DFT results

formula; system; theory; remark; result
hydroxylated α-Al2O3(0001) slab carrying 15.3 bridging OH groups per square nanometer of surface; "C atom (in C3H7Cl2Si; bonded to 2 H, C and Si) of the adsorbed product of the step O-H* + Si(nPr)Cl3 → O-Si(nPr)Cl2* + HCl, adsorbed at a surface density of 0.73 × 10¹⁴ per cm²"; r2SCAN+rVV10; the product may have lower forms; "shortest C-H bond distance 1.09 Å; longest C–H bond 1.10 Å; d_C-C 1.53 Å; bonded C–Si distance 1.86 Å; height relative to the topmost heavy atom of the surface before adsorption 2.7 Å"
dried a-SiO2 slab with a free OH coverage of 1.4 nm⁻² and strained Si exposed at the surface; "C atom (bonded to 3 H and N; one of 2 alike) of intact adsorbed 1,3-dimethylimidazol-2-ylidene, adsorbed at a surface density of 0.69 × 10¹⁴ per cm²"; r2SCAN+rVV10; "one small patch, and a learned potential made the glass; the surface is metastable, as it has a lower form"; "shortest C-H bond distance 1.08 Å; longest C–H bond 1.09 Å; bonded C–N distance 1.46 Å; height relative to the topmost heavy atom of the surface before adsorption 0.6 Å"